First-principles data

ZnBeSe2 (space group I-42d)
functional: derived from AMSET without the carriers' screening of phonons (r²SCAN's bands fitted to HSE06's, with spin-orbit coupling), and from the phonons' Boltzmann equation (r²SCAN)
figure of merit zT at 600 K and optimal electron doping, with κl scaled from its 300 K value: 0.087

zinc-blende ZnS
functional: derived from AMSET without the carriers' screening of phonons (r²SCAN's bands fitted to HSE06's, with spin-orbit coupling), and from the phonons' Boltzmann equation (r²SCAN+rVV10)
figure of merit zT at 600 K and optimal electron doping, with κl scaled from its 300 K value: 0.0136

Bi₃InS₆ (space group R3m)
functional: derived from AMSET without the carriers' screening of phonons (r²SCAN's bands fitted to HSE06's, with spin-orbit coupling), and from the phonons' Boltzmann equation (r²SCAN+rVV10)
figure of merit zT at 600 K and optimal electron doping, with κl scaled from its 300 K value: 0.2

Mo₂SeS₃ (space group P3m1)
functional: derived from AMSET without the carriers' screening of phonons (r²SCAN's bands fitted to HSE06's, with spin-orbit coupling), and from the phonons' Boltzmann equation (r²SCAN+rVV10)
figure of merit zT at 600 K and optimal electron doping, with κl scaled from its 300 K value: 0.093

Cu₂InAlSe₂S₂ (space group P1)
functional: derived from AMSET without the carriers' screening of phonons (r²SCAN's bands fitted to HSE06's, with spin-orbit coupling), and from the phonons' Boltzmann equation (r²SCAN)
figure of merit zT at 600 K and optimal electron doping, with κl scaled from its 300 K value: 0.144

Li3Sb (space group P63/mmc)
functional: derived from AMSET without the carriers' screening of phonons (r²SCAN's bands fitted to HSE06's, with spin-orbit coupling), and from the phonons' Boltzmann equation (r²SCAN+rVV10)
figure of merit zT at 600 K and optimal electron doping, with κl scaled from its 300 K value: 0.3189

Cu2CdSiSe2S2 (space group C2)
functional: derived from AMSET without the carriers' screening of phonons (r²SCAN's bands fitted to HSE06's, with spin-orbit coupling), and from the phonons' Boltzmann equation (r²SCAN)
figure of merit zT at 600 K and optimal electron doping, with κl scaled from its 300 K value: 0.185

half-Heusler HfNiSn (space group F-43m)
functional: derived from AMSET without the carriers' screening of phonons (r²SCAN's bands fitted to HSE06's, with spin-orbit coupling), and from the phonons' Boltzmann equation (r²SCAN)
figure of merit zT at 600 K and optimal electron doping, with κl scaled from its 300 K value: 0.41

Ca₂P₂Se₆ (space group P2₁/c)
functional: derived from AMSET without the carriers' screening of phonons (r²SCAN's bands fitted to HSE06's, with spin-orbit coupling), and from the phonons' Boltzmann equation (r²SCAN)
figure of merit zT at 600 K and optimal electron doping, with κl scaled from its 300 K value: 0.4522

kesterite Cu2ZnGeS4 (space group I-4), temperature: 600, bands: hse06, carriers: electrons, doping: 19
functional: derived from AMSET without the carriers' screening of phonons (r²SCAN's bands fitted to HSE06's, with spin-orbit coupling), and from the phonons' Boltzmann equation (r²SCAN)
figure of merit zT at 600 K and optimal electron doping, with κl scaled from its 300 K value: 0.108

Rb2SeS2 (space group Cmc21)
functional: derived from AMSET without the carriers' screening of phonons (r²SCAN's bands fitted to HSE06's, with spin-orbit coupling), and from the phonons' Boltzmann equation (r²SCAN+rVV10)
figure of merit zT at 600 K and optimal electron doping, with κl scaled from its 300 K value: 0.411

Cu₂CdSiSeS₃ (space group Pmn2₁), temperature: 300
functional: derived from AMSET without the carriers' screening of phonons (r²SCAN's bands fitted to HSE06's, with spin-orbit coupling), and from the phonons' Boltzmann equation (r²SCAN)
figure of merit zT at 600 K and optimal electron doping, with κl scaled from its 300 K value: 0.167

Cd5Te4S (space group R3m)
functional: derived from AMSET without the carriers' screening of phonons (r²SCAN's bands fitted to HSE06's, with spin-orbit coupling), and from the phonons' Boltzmann equation (r²SCAN)
figure of merit zT at 600 K and optimal electron doping, with κl scaled from its 300 K value: 0.121

AgZnGaS₃ (space group Cm)
functional: derived from AMSET without the carriers' screening of phonons (r²SCAN's bands fitted to HSE06's, with spin-orbit coupling), and from the phonons' Boltzmann equation (r²SCAN)
figure of merit zT at 600 K and optimal electron doping, with κl scaled from its 300 K value: 0.163

Al₂GeS (space group I4̄2d)
functional: derived from AMSET without the carriers' screening of phonons (r²SCAN's bands fitted to HSE06's, with spin-orbit coupling), and from the phonons' Boltzmann equation (r²SCAN)
figure of merit zT at 600 K and optimal electron doping, with κl scaled from its 300 K value: 0.121

BiPdSbO6 (space group P312)
functional: derived from AMSET without the carriers' screening of phonons (r²SCAN's bands fitted to HSE06's, with spin-orbit coupling), and from the phonons' Boltzmann equation (r²SCAN)
figure of merit zT at 600 K and optimal electron doping, with κl scaled from its 300 K value: 0.0431